First-principles data

Formula & Case & Theory & Remark & Minimum energy thermochemically required for the reaction at 0 K [eV] \\
\hline
process e⁻ + Fe(CO)4(N2) → Fe(CO)4⁻ + N2 (DEA, gas phase) & - & ωB97M-V//ωB97X-D3(BJ) & not checked against measurements; the double hybrid and the other functionals disagree & -1.56 \\
the gas-phase dissociative ionization e⁻ + TeCl(NMe2) → TeCl + NMe2⁺ (rearranged) + 2 e⁻ & - & ωB97M-V//ωB97X-D3(BJ) & not checked against measurements & 7.68 \\
gas-phase dissociative electron attachment e⁻ + InCpMe2 → InMe2⁻ + Cp & - & CCSD(T)//ωB97X-D3(BJ) & not checked against measurements & 1.34 \\
gas-phase dissociative ionization e⁻ + Ti(NMe2)3(OSiH3) → Ti(NMe2)3 + SiH3O⁺ (rearranged) + 2 e⁻ & - & PBE0-D3(BJ)//ωB97X-D3(BJ) & not checked against measurements & 11.50 \\
the gas-phase dissociative ionization e⁻ + Se(NH2)(OtBu) → Se(OtBu)⁺ + NH2 + 2 e⁻ & - & PBE0-D3(BJ)//ωB97X-D3(BJ) & not checked against measurements & 10.66 \\
the gas-phase dissociative ionization e⁻ + SnCl4(PH3) → SnCl4⁺ + PH3 + 2 e⁻ & - & CCSD(T)//ωB97X-D3(BJ) & not checked against measurements & 11.40 \\
gas-phase dissociative electron attachment e⁻ + InF3(NHMe2) → InF2(NHMe2) + F⁻ & - & CCSD(T)//ωB97X-D3(BJ) & not checked against measurements & 1.57 \\
the gas-phase dissociative electron attachment e⁻ + ZrCl3(hmds) → ZrCl2(hmds) + Cl⁻ & hmds: bis(trimethylsilyl)amido & B2GP-PLYP-D3(BJ)//ωB97X-D3(BJ) & not checked against measurements & 1.55 \\
the gas-phase dissociative electron attachment e⁻ + Pt(vtms)(CO)2 → Pt(CO)2⁻ + SiMe3(vinyl) & vtms: vinyltrimethylsilane & r2SCAN-D4//ωB97X-D3(BJ) & not checked against measurements & 0.24 \\
gas-phase dissociative electron attachment e⁻ + ScCp2H → ScCp2⁻ + H & - & PBE0-D3(BJ)//ωB97X-D3(BJ) & not checked against measurements; a ground state's spin is unsure & 2.64 \\
the gas-phase dissociative electron attachment e⁻ + BMe2(NC4H8) → BMe2 + NC4H8⁻ & ligand: pyrrolidino & r2SCAN-D4//ωB97X-D3(BJ) & not checked against measurements & 4.46 \\
gas-phase dissociative ionization e⁻ + SeCl(NHtBu) → SeCl + NHtBu⁺ (rearranged) + 2 e⁻ & - & CCSD(T)//ωB97X-D3(BJ) & not checked against measurements & 7.62 \\
the gas-phase dissociative electron attachment e⁻ + SnMe3(NiPr2) → SnMe2(NiPr2)⁻ + CH3 & - & B2GP-PLYP-D3(BJ)//ωB97X-D3(BJ) & not checked against measurements & 1.02 \\
gas-phase dissociative electron attachment e⁻ + Ti(OtBu)4 → Ti(OtBu)3⁻ + OtBu & - & B2GP-PLYP-D3(BJ)//ωB97X-D3(BJ) & not checked against measurements & 4.40 \\
gas-phase dissociative electron attachment e⁻ + NbPhF4 → NbPhF3⁻ + F & - & PBE0-D3(BJ)//ωB97X-D3(BJ) & not checked against measurements; a ground state's spin is unsure & 3.92 \\
the gas-phase dissociative electron attachment e⁻ + Co(allyl)(CO)2 → Co(CO)2⁻ + allyl & - & CCSD(T)//ωB97X-D3(BJ) & not checked against measurements; some of this molecule's thresholds have a large triples correction; a ground state's spin is unsure & 2.46 \\